Simulation summary

Crystal; Case; Functional; Remark; Equivalent single-line IR intensity of the bleach (peak-height basis, per cell) [km/mol]
H/Si(001)-(2×1); "loss peak (mostly the Si-H stretch of SiH2 bonded to two Si; the lower in wavenumber of 2 such) in the infrared difference spectrum (after less before, reacting groups only, field normal to the surface, 20 cm-1 line width) of the step H* + H* → H2(g) (with both atoms from the first of two neighbouring top atoms that aren't dimerised (SiH-H and SiH-H); each site atom also has an outer H), A_cell = 2.4 nm²"; r²SCAN+rVV10; "not checked against measurements; the product may have lower forms"; 2.0
α-cristobalite SiO₂(101) surface with 4.9 single silanol groups per nm²; loss peak (mostly the C-H stretch of CH bonded to two C and Ru) in the infrared difference spectrum (after less before, reacting groups only, field normal to the surface, 20 cm-1 line width) of the step O-Ru(C5H5)* + HCOOH → O-Ru(O2CH)* + CpH (earlier: RuCp2 binds at O-H and loses Cp as CpH), A_cell = 1.6 nm²; r²SCAN+rVV10; "not checked against measurements; the product may have lower forms"; 1.9
hydroxylated monoclinic HfO₂(1̄11) slab carrying 2.3 bridging and 2.3 terminal OH groups per square nanometer; loss peak (mostly the O-H stretch of OH bonded to Hf) in the infrared difference spectrum (after less before, reacting groups only, field normal to the surface, 20 cm-1 line width) of the step O-H* + GaEt3 → O-GaEt2* + C2H6, A_cell = 1.3 nm²; r²SCAN+rVV10; "not checked against measurements; the product may have lower forms"; 13